molybdenum thermal ALD on the Mo(110) surface by alternating MoO2I2 and (CH3)2NNH2 pulses, doses: 10 Pa for 2 s then 100 Pa for 10 s, with 5 s purges by a mean-field microkinetic model on RPBE//rev-vdW-DF2 (worse than guessing on published processes) (remark: this model missed its lab check; saturation is unsure, as dense layers rebuild the surface; no growth of Mo; that may be false, as this functional puts deposition too far uphill) -> net Mo loading per cycle at T = 100 °C 0.00 atoms/nm², net Mo loading per cycle at T = 200 °C 0.00 atoms/nm², net Mo loading per cycle at T = 300 °C 0.00 atoms/nm², net Mo loading per cycle at T = 400 °C 0.00 atoms/nm²